- CsKPdH4 (I-4m2), (100) surface, 12.1 Å film: AM05 ionization energy 4.06 eV
- Ti2FeIr (#123), Mn substituting for Fe (Mn_Fe), sublattice concentration 1/8: r2SCAN meta-GGA density of states within about 0.4 eV of the Fermi level 0.561 states/eV per atom, spin polarisation near the Fermi level 29.18 %, net spin moment of the cell 4.874 μB, largest spin moment on one atom 1.854 μB
- Mn7Fe (#225): TM (remark: doubtful) density of states within about 0.4 eV of the Fermi level 1.288 states/eV per atom, spin polarisation near the Fermi level 11.12 %, largest spin moment on one atom 1.802 μB
- Mg2IrAl3 (#166), neutral vacant Ir site (Va_Ir), periodic cell with 24 atoms: r2SCAN meta-GGA density of states within about 0.4 eV of the Fermi level 0.321 states/eV per atom
- CaP4 (#14), neutral vacant P site (Va_P) (3-fold site), supercell of 30 atoms, under calcium-rich conditions: PET-OMat-S (machine-learned potential) formation energy 0.95 eV
- WNi2 (10-10) (#191), film 7.0 angstroms in thickness: HISS computed band gap 0.00 eV
- Mg4IrPtAl2 (#187): GGA-PBEsol formation energy -0.59 eV per atom
- FrNa2AsS4 (#121), Te substituting for S (Te_S), sublattice concentration 1/16: GGA-PBEsol substitution energy 0.80 eV